Simulation summary

| Formula | Symmetry | System | Theory | Result |
|---|---|---|---|---|
| AgScS2 | P-3m1 | (10-12) surface, ending in S over AgSc | r2SCAN meta-GGA | surface energy 0.5 J/m2 |
| trigonal PaLi2Br6 | P-31m | - | HSE06 hybrid DFT | theoretical layer band gap 3.36 eV |